DFT results

- F-decorated O vacancy near the interface of amorphous La2O3 on amorphous SiO2, 2.4 angstroms inside the La2O3 (amorphous) from interface 1: HSE06 (remark: one site in one model; this method missed its lab check) isotropic La-139 hyperfine coupling of the atom with the most spin (charge state 0) 149.6 MHz